Calculated properties

Crystal; System; Functional; Remark; Result
hydrogen interstitial in a-Ga2O3; 180-atom sample no. 4; r²SCAN + transition-state theory; "a learned potential made the glass; the activation energy is too high, to judge by measurements"; "log10 of the defect's diffusivity in cm²/s (charge +1, at 100 °C) -16.1; log10 of the defect's diffusivity in cm²/s (charge +1, at 200 °C) -13.1; log10 of the defect's diffusivity in cm²/s (charge +1, at 300 °C) -11.2"
interstitial H in loosely packed, low-density amorphous InGaZnO4 (5.53 g/cm³); 168-atom sample no. 8; r²SCAN + transition-state theory; "a learned potential made the glass; the activation energy is too high, to judge by measurements"; "log10 of the defect's diffusivity in cm²/s (charge +1, at 100 °C) -17.8; log10 of the defect's diffusivity in cm²/s (charge +1, at 200 °C) -14.3; log10 of the defect's diffusivity in cm²/s (charge +1, at 300 °C) -12.0; log10 of the defect's diffusivity in cm²/s (charge +1, at 400 °C) -10.4"